{"compound": "BaHf(BO3)2", "space_group": "R-3c", "method": "HSE06", "calculated direct gap Eg^dir [eV]": 6.59}